Computed values

We ran MACE-MPA-0 (machine-learned potential) on LaCo4Ni (Cmmm) (remark: doubtful: the cell and its end members may not have kept one structure) and found that its energy of mixing from LaNi5 and LaCo5 in the P6/mmm structure is 6.415 meV/atom.